DFT results

With DFT (PBEsol), we obtain for MoCr [Cmmm, orthorhombic] (3/3 superlattice) an average bond length from Mo to its 8 closest atoms of 2.652 Å.